| Crystal | Case | Method | Remark | Result |
|---|---|---|---|---|
| clean β-Si₃N₄(0001) surface | gain peak (mostly the symmetric C-H stretch of CH3 bonded to N) in the infrared difference spectrum (after less before, reacting groups only, field normal to the surface, 20 cm-1 line width) of the step SiMe3(NMe2) → SiMe3* + NMe2*, 1.5 nm² cell | r2SCAN+rVV10 | not checked against measurements; the product may have lower forms | infrared intensity gained (per cell, as that of one line of the same height) 46 km/mol |
| wurtzite gallium mononitride | Be-Ca pair (Be(Ga)–Ca(Ga)), in its lowest form at each charge | DD-r2SCAN | not checked against measurements | transition level above valence band (0/-1) 0.79 eV; pressure coefficient of the transition level's height above the valence band (0/-1) -2 meV/GPa; pressure coefficient of the transition level's depth below the conduction band (0/-1) 40 meV/GPa |